Simulation summary

DFT-r2SCAN run on interstitial H atom near the interface of a Si2N2O layer on Si(001), d = 0.5 Å into Si, interface 1, q = +1: bonded to 1 Si, q = -1: bonded to 1 Si, E_F at VBM of Si, referenced to H2 molecules (remark: one site in one model; not checked against measurements) finished: ΔH_f (q = 0) = 0.88 eV
DFT-HSE06 run on monoclinic ZrO2 (P21/c), C(O)-Si(Zr) associate, ground-state configuration in each charge state (remark: its two charges lie on unlike sites or axes; not checked against measurements) finished: (+2/-2) charge transition level above the VBM at -1.5% hydrostatic volume change = 3.549 eV, (+2/-2) charge transition level above the VBM at +1.5% hydrostatic volume change = 3.461 eV, CTL (+2/-2) referenced to the valence band edge, -2% in-plane biaxial strain on (001) = 3.533 eV, CTL (+2/-2) referenced to the valence band edge, +2% in-plane biaxial strain on (001) = 3.499 eV, ε(+2/-2) − E_VBM under [100] uniaxial stress at -1% strain = 3.508 eV, ε(+2/-2) − E_VBM under [100] uniaxial stress at +1% strain = 3.485 eV
PBE0-D3(BJ)/SMD//B3LYP-D4 run on Ge–Ge bond scission by OH⁻ in water for the germanium model cluster Ge(GeH3)(OH)2–GeH3, 1 extra explicit H2O, 1 M etchant, associative mechanism (remark: this method missed its lab check; with so few waters the separated reactants lie too high, so the etchant seems too reactive) finished: Gibbs free energy of association of the separated reactants into the reactant complex at 25 °C = -13.9 kJ/mol, ΔG at 25 °C from the separated reactants to the first transition state (Ge–O bond formation with hydrogen transfer) = 16.7 kJ/mol, free-energy difference at 25 °C (first intermediate, an adduct, minus separated reactants) = 11.6 kJ/mol, free energy of the second transition state (Ge–Ge bond breaking) with respect to the isolated reactants at 25 °C = 30.0 kJ/mol, second-intermediate free energy referenced to the free reactants (bond broken, entering group bonded to the centre, 25 °C) = 22.0 kJ/mol, G(TS3, H transfer) − G(isolated reactants) at 25 °C = 46.8 kJ/mol
PBE0-D3(BJ)/SMD//B3LYP-D4 with no outer waters and a literature proton hydration energy run on ionization equilibrium [Mg(C2H7O7P2)(H2O)4]⁺ ⇌ H⁺ + [Mg(C2H6O7P2)(H2O)4] in aqueous media, ligand, in any protonation state: 1-hydroxyethane-1,1-diphosphonate (remark: the same calculation in ωB97M-V/SMD missed its lab check; the method's mean absolute error on like measurements is 4.1 log units) finished: −log K_a at 25 °C = 0.8
DFT-HSE06 run on 4H-SiC, Ga(Si)-Mg(Si) associate, 4H polytype, charge 0, spin 3/2, on the hexagonal site of Si and the quasi-cubic site of Si, about Cs symmetry, nucleus: C with 3 Si at 1.86 Å and 1 Mg at 2.17 Å, 3.34 Å from the atom with the most spin finished: ¹³C isotropic hyperfine parameter a_iso = 15.4 MHz, ¹³C anisotropic hyperfine parameter b (A∥ = a + 2b) = 12.6 MHz, Voronoi spin population of the atom = 0.408 electrons, spin-up minus spin-down s occupation in the atom's PAW sphere = 0.014 electrons, PAW-sphere p spin population of the atom = 0.221 electrons
LC-ωPBE-D3(BJ)/SMD//B3LYP-D4 run on aqueous-phase Si–N bond cleavage of Si(SiH3)2(NH2)–NHSiH3 (Si-rich nitride cluster) by HF, 1 M etchant, 3 more waters treated explicitly, associative channel (remark: this method missed its lab check; the change with temperature is unreliable; probably overstates the barrier, as another protonated group would leave first; a lower path may exist; ωB97M-V's Si-N barriers are far below those from measured etch rates) finished: log10 of the per-bond transition state theory rate in s⁻¹ at 80 °C in 1 M etchant = 3.1
r²SCAN-D4//ωB97X-D3(BJ) run on gas-phase dissociative electron attachment e⁻ + InMe2(iPr-amd) → InMe(iPr-amd) + CH3⁻, iPr-amd: N,N'-diisopropylacetamidinato (remark: not checked against measurements) finished: thermochemical threshold at 0 K = 2.64 eV
PBEsol on rescaled r²SCAN geometries run on VSi2 (P6222), freestanding 1.9 nm (0001) film, conduction along [10-10] at 300 K, 9 atomic planes thick (remark: not checked against measurements) finished: ballistic conductance normalised to width = 8.98 G₀/nm, ballistic conductance per unit cross-sectional area = 0.367 ×10¹⁵ S/m², ballistic conductance per unit area relative to bulk = 0.865, σ/σ_bulk (same constant τ) = 0.760, ratio of majority-spin to total ballistic conductance = 49 %
DFT-r2SCAN run on substitutional W on the Ta site in amorphous Ta39Al14N47, mean of the per-site values (remark: not checked against measurements; a learned potential made the glass) finished: substitutional energy with respect to bulk tungsten and bulk tantalum = 1.63 eV
DFT-r2SCAN run on amorphous mixed oxide of indium, gallium and zinc in the atomic proportions 3:1:2, O atom (bonded to 3 In and 1 Ga; to 2 In and 1 Ga without the defect; 2.79 Å from the defect) at interstitial H (charge -1; as a hydroxyl; nearest metals Ga at 2.3 Å, Zn at 2.5 Å, In at 2.6 Å, In at 2.8 Å and Zn at 2.8 Å) (remark: not checked against measurements; a learned potential made the glass; it may ionize in a larger cell; metals trap two of the electrons, and in HSE06 such forms are almost never as stable as charge +1; without the cell's charged background, about 0.2 eV higher per unit of positive charge; with the core hole its sign may differ) finished: initial-state O 1s core-level binding energy shift relative to the O average in the defect-free film = 0.14 eV, O 1s BE shift (initial state only, same atom, defective minus pristine) = 0.17 eV
a mean-field microkinetic model on RPBE//rev-vdW-DF2 (worse than guessing on published processes) run on CpIr(CO)2–purge–SiH3Cl–purge sequence for thermal ALD of IrSi on the Si-terminated IrSi(011) substrate (lattice constants b < a < c), doses: 10 Pa for 2 s then 100 Pa for 10 s, with 5 s purges (remark: this model missed its lab check; growth from the precursor alone may be false; the precursor already loosens a ligand as it lands; the model has no sink for the precursor's carbon, so any that stays limits growth; some by-products' volatility is assumed; no growth of IrSi; that may be false, as this functional puts deposition too far uphill) finished: net growth per cycle of silicon at a deposition temperature of 200 °C = 0.010 atoms/nm²
r²SCAN-D4/SMD//B3LYP-D4 with no outer waters run on aqueous [In(C6H4O2)2(H2O)2]⁻ + C6H4O2²⁻ ⇌ [In(C6H4O2)3]³⁻ + 2 H2O, ligand, in any protonation state: catecholate (remark: the same calculation in ωB97M-V/SMD missed its lab check; the method's mean absolute error on like measurements is 10.1 log units) finished: log K for binding at 25 °C = 19.7
rev-vdW-DF2 run on H2O2/Ir(111) with 1.9 EtCp nm⁻² preadsorbed, A = 1.61 nm² (remark: this method missed its lab check on clean surfaces) finished: chemisorption or physisorption energy (negative if bound) = -0.72 eV
LAK on r²SCAN geometries run on amorphous mixed oxide of indium, gallium and zinc in the atomic proportions 5:1:6, Zn atom (bonded to 3 O; 2.55 Å from the defect) at interstitial H (charge -1; as a hydroxyl; nearest metals Zn at 2.5 Å, Zn at 2.6 Å, Ga at 2.6 Å, Zn at 2.7 Å and Zn at 3.0 Å) (remark: such values missed their lab check; a learned potential made the glass; it may ionize in a larger cell; metals trap two of the electrons, and in HSE06 such forms are almost never as stable as charge +1; includes a lasting rearrangement of the glass) finished: ⁶⁷Zn NMR quadrupolar coupling parameter C_Q = -13.5 MHz
DFT-r2SCAN run on cubic SrTiO3 (Pm-3m) with Sb on 6.25% of the Ti sites (1.0×10²¹ cm⁻³), periodic array of neutral dopants, at the undoped r2SCAN lattice (remark: not checked against measurements; forms that distort the whole host were lower) finished: Δ_SOC(E_F − E_C) for the undoped host with rigid bands at the same electron concentration n = 0.010 eV
DFT-HSE06 run on near-interface oxygen vacancy in the HfO2/In-terminated InP(001) stack, 0.3 Å into the amorphous HfO2 from interface 1, the upper cation-terminated (001) face of InP against HfO2, at a site bonded to 1 Hf + 2 In (remark: one site in one model; includes a wider rearrangement of the stack; not converged with the cell's size; a lower structure may be missing; this method missed its lab check) finished: effective electron correlation energy, U_eff, of the defect in charge state +1 = -1.18 eV
r²SCAN+rVV10 run on H2O2 adsorbed on bare bixbyite-structured In2O3(111), not dissociated, surface concentration 0.56E14 cm-2 (remark: at best metastable, as a reacted form is lower in r2SCAN+rVV10) finished: E_slab+ads − E_slab − E_ads,free = -1.26 eV
G0W0@ωB97X-D3(BJ)//ωB97X-D3(BJ) run on gaseous Ta(NtBu)Br3, name: tribromo(tert-butylimido)tantalum (remark: not checked against measurements) finished: binding energy of the occupied level numbered 1 from the HOMO, degenerate sets counted once = 9.7 eV, binding energy of the occupied level numbered 2 from the HOMO, degenerate sets counted once = 10.7 eV, binding energy of the occupied level numbered 3 from the HOMO, degenerate sets counted once = 11.3 eV, binding energy of the occupied level numbered 4 from the HOMO, degenerate sets counted once = 11.4 eV, binding energy of the occupied level numbered 5 from the HOMO, degenerate sets counted once = 11.8 eV, binding energy of the occupied level numbered 6 from the HOMO, degenerate sets counted once = 12.5 eV
harmonic transition-state theory on RPBE//rev-vdW-DF2 run on the reaction Al(CH3CH(CH2)CH3)Cl* → AlCl* + CH3CH(CH2)CH3* on Al-terminated NiAl(100) (remark: the saddle has no imaginary mode on a rigid slab; the barrier may be too low, as DFT didn't follow the whole path) finished: decadic logarithm of the forward rate coefficient in s⁻¹ at 200 °C = 8.1, decadic logarithm of the forward rate coefficient in s⁻¹ at 300 °C = 8.9, decadic logarithm of the forward rate coefficient in s⁻¹ at 400 °C = 9.4, log10 of the backward rate constant in site⁻¹ s⁻¹ at 300 °C and unit coverages = 3.4
ωB97M-V/SMD//B3LYP-D4 run on neutral Si–N hydrolysis of SiF3-NHSiH3 (Si3N4 cluster model) in water, 1 M etchant, no further explicit water, associative path (remark: this method missed its lab check) finished: electronic energy ΔE of the prereaction complex referenced to the free reactants = -16.2 kJ/mol, electronic energy of the first saddle point (Si–O bond making with H transfer) relative to the separated-reactant asymptote = 77.7 kJ/mol, electronic energy ΔE of the addition intermediate referenced to the free reactants = -68.5 kJ/mol, ΔE_elec of the Si–N bond-breaking transition state TS2 vs. separated reactants = -37.6 kJ/mol, electronic energy of the product complex relative to the isolated reactants = -48.4 kJ/mol
DLPNO-CCSD(T)/CBS//B3LYP-D4 plus ωB97M-V/SMD solvation run on Si–N bond cleavage in the silicon nitride cluster model Si(NH2)F2-NHSiH3 by two HF molecules in aqueous solution, associative route in 1 M pre-associated etchant with 3 extra explicit solvent waters (remark: this method missed its lab check; in ωB97M-V/SMD it lies below a neighboring minimum, so is no barrier from that side) finished: Gibbs energy ΔG of transition state 3 (involving 2 hydrogen transfers) at 25 °C referenced to the reactants at infinite separation = -42.7 kJ/mol
DFT-PBEsol run on adsorbate-free Rh(111), band of the Rh-O stretch of O bonded to C and Rh (one mode per cell) at the reacting site after the step CoCp(CO)2 → Co(C5H5)(CO)* + CO*, simulation cell of 1.0 nm² (remark: the product may have lower forms) finished: bond length averaged over the stretching bonds = 2.152 Å
HSE06 ΔSCF on r²SCAN+rVV10 geometries run on AlN(10-10), with one NH2 on each top Al and one H on each top N, surface N atom (bonded to 3 Al, and to Zn of the adsorbate; 1.8 Å below the adsorbate-free surface's top heavy atom) beside the adsorbed product of the step N-H* + ZnEt2 → N-ZnEt* + C2H6, coverage 1.08 per nm² (remark: its lab check passed, but had no case like this; the product may have lower forms) finished: binding energy E_b of the nitrogen 1s level with respect to the vacuum level of the surface without adsorbates (calibrated to one measured line) = 400.78 eV, ΔE_B(N 1s) relative to the substrate line = -0.16 eV
DFT-PBEsol run on Sc diffusing along the Rh(111)/TiN(111) CSL interface (Ti termination), 16:13 coincidence cell, rotation angle 13.9°, TiN strained by -0.4% and -0.4% (remark: the same calculation in r2SCAN missed its lab check; an idealized interface; metastable, as the host can rebuild around the defect) finished: Q = E_f + E_m along [-101] (E_f = 0 if no defect must form) = 3.45 eV, Q = E_f + E_m along [1-21] (E_f = 0 if no defect must form) = 3.45 eV, change in diffusion activation energy from bulk to boundary (direction of lowest activation energy) = -0.40 eV, activation energy in the easiest direction minus the bulk value, plus the segregation energy = -0.46 eV
LAK on r²SCAN geometries run on AlSb:Se (F-43m, [Se] = 1.1×10²¹ cm⁻³, 6.25% of the Sb sublattice), periodic doping, neutral charge state, lattice vectors held at pristine r2SCAN+rVV10 values, SOC off (remark: the same calculation in HSE06 missed its lab check; the mass is rough, as the band is strongly mixed; the sampled k-points may miss some valleys) finished: electron optical effective mass = 0.452 mₑ, unscreened plasma frequency = 1.81 eV
DFT-r2SCAN run on IrO2 (P42/mnm), point defect Ar(i), ground-state configuration, Ar adjacent to 6 O and 6 Ir (remark: rough, from a coarse k-mesh) finished: relaxation volume ΔV_rel = 10.3 Å3
rev-vdW-DF2//r²SCAN+rVV10 run on low-cristobalite SiO2(101) with 4.9 NH2 per square nanometre, etch step (*O)3Si(NH2) + HF(g) + HF(g) → (*O)2SiF(NH2) + *OH + HF(g) (HF breaking the Si-O back bond, with a second HF as the proton's relay), in-plane cell area of 1.63 nm² (remark: r2SCAN+rVV10 missed its lab check on barriers; a higher saddle may lie on the way; the surface is metastable, as it has a lower form) finished: E_a (from the adsorbed state) = 1.52 eV, transition state energy E_TS referenced to the free reactants = 0.13 eV, E_a,rev (from adsorbed products) = 0.22 eV
HISS run on Al vacancy near the interface of SiO2 on polar Al0.25Ga0.75N surfaces, 0.6 Å into the Al0.25Ga0.75N from interface 1, the metal face, (0001), of Al0.25Ga0.75N against SiO2, at a site bonded to 3 N + 1 O (remark: one site in one model; the defect moves or rebonds away from this site; includes a wider rearrangement of the stack; not converged with the cell's size; the same calculation in HSE06 missed its lab check) finished: thermodynamic charge-state transition energy (+4/+3) from the valence band top of Al0.25Ga0.75N = 0.43 eV, thermodynamic charge-state transition energy (+3/+2) from the valence band top of Al0.25Ga0.75N = 1.51 eV
r²SCAN-D4/SMD//B3LYP-D4 run on the aqueous cleavage of the Ti-O bond of Ti(OH)3-OTi(OH)3 (a cluster model of TiO2) by H3PO4, 4 further explicit waters, etchant at 1 mol/L, a path on which the metal first binds the new group (remark: this method missed its lab check; the change with temperature is unreliable; a lower path may exist; the metal has fewer neighbors than in many solids, so may react far more easily than its film; the metal may hold too few waters; ωB97M-V's barriers on metals are below measured ones; forms with a further bridge, which can be much lower, were left out) finished: log10 of the per-bond transition state theory rate in s⁻¹ at 80 °C in 1 M etchant = 5.4, log10 of the per-bond transition state theory rate in s⁻¹ at 160 °C in 1 M etchant = 6.8
r²SCAN+rVV10 run on Sc-doped polar orthorhombic ZrO2 (Pca2₁) with Sc on 12.5% of cation sites and charge-compensating vacancies on 3.12% of O sites, (001) film, in-plane biaxial strain -2%, a single quasi-random Zr28Sc4O62 configuration, best (lowest) unconstrained path found for reversing P in 32 f.u. (remark: not checked against measurements; the polar phase is strongly distorted; the path passes a structure below both polar states; its saddle is one of uniform reversal) finished: polarization switching barrier = 7.6 meV per formula unit
DFT-r2SCAN run on In-Zn-O in the amorphous phase (In:Zn at. ratio 1:1), Zn atom (bonded to 4 O at 1.88 to 2.18 Å), pristine, quenched model 6 (remark: such values missed their lab check; a learned potential made the glass) finished: ⁶⁷Zn NMR quadrupolar coupling parameter C_Q = 34.5 MHz, quadrupolar asymmetry parameter η_Q = 0.42
DFT-r2SCAN run on Cu3Al (Pmmn), free-standing 0.42 nm thick (100) film, with the a axis shorter than b, 2 atomic layers, 300 K, current along [001] (remark: not checked against measurements) finished: ballistic conductance normalised to width = 6.35 G₀/nm, ballistic conductance per unit cross-sectional area = 1.17 ×10¹⁵ S/m², ballistic conductance per unit area relative to bulk = 1.24, σ/σ_bulk (same constant τ) = 1.20